First-principles data

Calculations on SrGaSiH in P3m1, trigonal (-1.2% equibiaxial strain in (10-10)) with GGA-PBEsol yield an energy relative to the unstrained cell of 2.298 meV/atom and a mean in-plane stress, positive in tension of -1.442 GPa. Calculations on CH6F6N3As in R-3m, rhombohedral (P = 4.5 GPa) with rVV10 (remark: without LO-TO splitting) yield a top optical phonon of 3598 cm-1. With optB86b-vdW, we obtain for C6H8N2O2 in P2_1/c, monoclinic (P = 4 GPa) a mean electron mass of 2.26 m_e. Calculations on La2Ni4CuSi3 in P-4m2 with SevenNet-0 (machine-learned potential) yield a volume of 16 Å³/atom.